Simulation summary

Q: What does Boltzmann equation in PET-MAD, on a structure that the potential relaxed and DFT didn't give for Rb3Ag2GaSe4 in P21/c (temperature: 300)?
A: The κC/(κP + κC) at 300 K (phonon BTE, ML potential) is 57.91 %, the 4ph share of the total scattering rate of heat-carrying phonons at 300 K (phonon BTE with an ML potential) is 15.7 %, the mean free path above which phonons carry half of the heat at 300 K (Boltzmann transport, machine-learned potential) is 4.0 nm, the lattice contribution to the a-axis thermal conductivity at 300 K (MLFF + BTE) is 0.25 W m-1 K-1, the BTE-calculated LTC along the b axis at 300 K using a machine-learning force field (MLFF) is 0.29 W m-1 K-1 and the c-axis κ_lat at 300 K from Boltzmann transport with a machine-learned force field is 0.27 W m-1 K-1.

Task: estimate the strained cells' levels (r²SCAN, without spin-orbit coupling) result for GaAlSb2 in R3m.
Answer: deformation potential constant E1 for electrons 5.2 eV

Q: What does DFT-r2SCAN give for D03 TaW3?
A: The formation enthalpy is -0.09 eV atom⁻¹.

Task: estimate the DFT-r2SCAN result for a (021) slab of NdMnB4 in Pbam.
Answer: surface energy σ 2.13 J m⁻²

Q: What does r²SCAN+rVV10 give for TlIn3Te3 in Pnnm?
A: The shear modulus of elasticity is 17 GPa and the Young's modulus E is 44 GPa.

Q: What does HSE06+D3 give for Be3BrCl5 in Pna21?
A: The net magnetization is 0.00 μ_B/atom.

Task: estimate the DFT-r2SCAN result for Na2BiSbSe4 in P21/c (remark: without LO-TO splitting).
Answer: maximum zone-center phonon frequency (no LO-TO splitting) 199 cm-1

Task: estimate the DFT-r2SCAN result for a (01-15) slab of Mg2Sc3AlS8 in R-3m.
Answer: surface energy σ 0.78 J m⁻²

Task: estimate the DFT-PBEsol result for TbB2C2 in P4/mbm.
Answer: resistivity ρ at 300 K 14.5 micro-ohm cm

Q: What does r²SCAN+rVV10 give for Hg2CdZnTe4 in I-42m?
A: The shear modulus of elasticity is 16 GPa and the Young's modulus E is 42 GPa.

Task: estimate the DFT-r2SCAN result for a (110) slab of LiBTe2 in I-42d.
Answer: IP 5.19 eV

Task: estimate the DFT-r2SCAN result for Ruddlesden–Popper Ba3Zr2O7.
Answer: computed minimum direct band gap 3.83 eV